Calculated properties

* Al1 Ga5 P6 in Pmm2, neutral aluminum-on-phosphorus antisite (site 2 of 4), supercell of 24 atoms: optB86b-vdW (remark: doubtful) total magnetization of the cell 0.280 μ_B, maximum local spin moment 0.021 μ_B